Computed values

Task: estimate the r²SCAN+rVV10 with HSE06 band edges result for an antiferroelectric PbZrO3(001)/cubic AlP(100) stack.
Answer: valence band lineup (PbZrO3 measured from AlP) -1.83 eV and conduction band lineup (PbZrO3 measured from AlP) -0.558 eV

Task: estimate the HSE06 with spin–orbit coupling result for the interface of ZnxCd1−xTe (x = 0.5625) with MgSe1−xTex (x = 0.625) grown on Zn0.625Cd0.375Te(001).
Answer: conduction band lineup (MgSe0.375Te0.625 measured from Zn0.5625Cd0.4375Te) 0.383 eV, valence band lineup (Zn0.5625Cd0.4375Te measured from MgSe0.375Te0.625) 0.875 eV, computed bandgap of Zn0.5625Cd0.4375Te 1.59 eV and computed bandgap of MgSe0.375Te0.625 2.85 eV

Task: estimate the HSE06 with spin–orbit coupling result for the interface of In0.3125Ga0.6875As0.75Sb0.25 with In0.125Al0.6875Ga0.1875As0.6875Sb0.3125 grown on InP(001).
Answer: conduction band lineup (In0.125Al0.6875Ga0.1875As0.6875Sb0.3125 measured from In0.3125Ga0.6875As0.75Sb0.25) 0.790 eV, valence band lineup (In0.3125Ga0.6875As0.75Sb0.25 measured from In0.125Al0.6875Ga0.1875As0.6875Sb0.3125) 0.293 eV and computed bandgap of In0.125Al0.6875Ga0.1875As0.6875Sb0.3125 1.58 eV

Q: What does r²SCAN+rVV10 give for the cubic Cu3Au(100)/fcc Cu(100) interface, coincidence cell 3?
A: The work of separation W_sep is 4.22 J m⁻², the d_min (film–substrate) is 2.50 Å and the ΔΦ (Cu3Au relative to Cu) is 0.0315 eV.

Task: estimate the r²SCAN+rVV10 with HSE06 band edges result for a cubic NaF(100)/orthorhombic AgCu2PS4(110) stack.
Answer: valence band lineup (NaF measured from AgCu2PS4) -3.09 eV and conduction band lineup (NaF measured from AgCu2PS4) 3.25 eV

Q: What does r²SCAN+rVV10 with HSE06 band edges give for 1L-InSe/TiN(100) (remark: this method failed a lab check: a barrier's change between two contacts, against spectra)?
A: The Ec − EF at the interface is -0.126 eV and the EF − Ev at the interface is 2.54 eV.

Q: What does r²SCAN+rVV10 give for the cubic CsPbCl3(100)/rock-salt NiO(100) interface?
A: The work of separation W_sep is 0.652 J m⁻², the d_min (film–substrate) is 2.67 Å and the interface dipole potential is -0.546 eV.

Q: What does PBEsol give for BiInHf2O8 (space group P2)?
A: The ρ_calc is 8.88 g/cm3 and the E_hull (compound itself excluded from the hull) is 57 meV per atom.

Task: estimate the r2SCAN result for orthorhombic TiNb2V9B8C4 (space group Cmmm, orthorhombic).
Answer: ρ_calc 5.95 g/cm3, cohesive energy 6.62 eV/atom and DOS at the Fermi level 0.538 per eV per atom

Q: What does r²SCAN+rVV10 give for the cubic CdSe(110)/cubic Bi2Sn2O7(110) interface?
A: The work of separation W_sep is 0.507 J m⁻², the d_min (film–substrate) is 2.36 Å and the interface dipole potential is 0.202 eV.

Q: What does r²SCAN+rVV10 with HSE06 band edges give for a monoclinic ZrO2(11-1)/orthorhombic CaBr2(100) stack?
A: The valence band lineup (ZrO2 measured from CaBr2) is -1.05 eV and the conduction band lineup (ZrO2 measured from CaBr2) is -1.73 eV.

Task: estimate the r²SCAN+rVV10 with HSE06 band edges result for the CsCl-type HoRh(110)/cubic KCl(100) interface (remark: this method failed a lab check: a barrier's change between two metals on one substrate; 4f levels left out).
Answer: Ec − EF at the interface 1.03 eV and EF − Ev at the interface 5.57 eV

Q: What does HSE06 with spin–orbit coupling give for the interface of In0.25Ga0.75As0.25Sb0.75 with InxAl1−xAs (x = 0.25) grown on InP(001)?
A: The conduction band lineup (In0.25Al0.75As measured from In0.25Ga0.75As0.25Sb0.75) is 0.289 eV, the valence band lineup (In0.25Ga0.75As0.25Sb0.75 measured from In0.25Al0.75As) is 1.06 eV, the computed bandgap of In0.25Ga0.75As0.25Sb0.75 is 0.403 eV and the computed bandgap of In0.25Al0.75As is 1.75 eV.

Task: estimate the r2SCAN result for monoclinic Cd3GeO5 (space group P21, monoclinic).
Answer: E_form -1.48 eV/atom

Q: What does HSE06 with spin–orbit coupling give for the interface of In0.25Ga0.75As0.3125P0.6875 with InxAl1−xP (x = 0.25) grown on In0.25Al0.75P(001)?
A: The conduction band lineup (In0.25Al0.75P measured from In0.25Ga0.75As0.3125P0.6875) is -0.262 eV, the valence band lineup (In0.25Ga0.75As0.3125P0.6875 measured from In0.25Al0.75P) is 0.637 eV, the computed bandgap of In0.25Ga0.75As0.3125P0.6875 is 1.82 eV and the computed bandgap of In0.25Al0.75P is 2.20 eV.

Q: What does r²SCAN+rVV10 with HSE06 band edges give for a cubic KMgF3(110)/monoclinic Ga2O3(100) stack?
A: The valence band lineup (KMgF3 measured from Ga2O3) is -3.50 eV and the conduction band lineup (KMgF3 measured from Ga2O3) is 2.13 eV.

Task: estimate the r²SCAN with HSE06 band edges result for WSi2 on In2AsP(110) (remark: this method failed a lab check: a barrier's change between two contacts on one III–V crystal; this method failed a lab check: a barrier's change between two nitrides or other such compounds on Si or Ge).
Answer: Ec − EF at the interface -0.294 eV and EF − Ev at the interface 1.05 eV

Task: estimate the r²SCAN+rVV10 result for Pm-3m RuAl(100) on Pnma SrSnO3(010) (remark: this method failed a lab check: work of separation).
Answer: work of separation W_sep 2.91 J m⁻²

Q: What does r²SCAN+rVV10 with HSE06 band edges give for a cubic Xe(111)/hexagonal CuAlO2(10-10) stack?
A: The valence band lineup (Xe measured from CuAlO2) is -1.97 eV and the conduction band lineup (Xe measured from CuAlO2) is 1.50 eV.

Task: estimate the r²SCAN+rVV10 result for the hexagonal NbAu2(10-11)/cubic CaO(100) interface.
Answer: d_min (film–substrate) 2.00 Å and interface dipole potential 2.80 eV

Task: estimate the r²SCAN+rVV10 result for I41/amd Mo2N(001) on P-3m1 BaMg2P2(10-11) (remark: this method failed a lab check: work of separation).
Answer: work of separation W_sep 1.29 J m⁻²

Task: estimate the r²SCAN+rVV10 with HSE06 band edges result for the cubic LaPd3(111)/cubic Si(111) interface (remark: this method failed a lab check: a barrier's change between two metals on one substrate).
Answer: Ec − EF at the interface 0.643 eV and EF − Ev at the interface 0.473 eV

Task: estimate the r²SCAN+rVV10 result for Fm-3m Cu(100) on Cmc21 WP2(010).
Answer: work of separation W_sep 2.31 J m⁻², d_min (film–substrate) 2.21 Å and ΔΦ (Cu relative to WP2) -0.422 eV

Task: estimate the r²SCAN+rVV10 result for tetragonal zirconia-type ZrO2(001) with a NiAl(110) overlayer (remark: this method failed a lab check: a work of adhesion's change between two substrates).
Answer: work of separation W_sep 0.910 J m⁻², work of adhesion Wad (at most 2γ_metal) 0.912 J m⁻² and equilibrium wetting angle θeq 123 degrees